{"formula": "PtAu", "sg": "P4/mmm", "case": "(101) surface, 3.7 Å film", "xc": "PET-OMat-S (machine-learned potential)", "γ_surf [J m⁻²]": 1.25}
{"formula": "RhNiAl₂", "sg": "P4/mmm, No. 123", "case": "(110) face, 8.3 Å slab", "xc": "MACE-MPA-0 (machine-learned potential)", "γ_surf [J m⁻²]": 1.62}
{"formula": "Ni₃Zn₂Sn₂", "sg": "C2/m, No. 12", "case": "(001) face, 14.1 Å slab", "xc": "LDA", "γ_surf [J m⁻²]": 1.77}
{"formula": "CdZnTe₂", "sg": "Cm, No. 8", "case": "(010) face, 6.6 Å slab", "xc": "MACE-MPA-0+D3(BJ) (machine-learned potential)", "γ_surf [J m⁻²]": 0.37}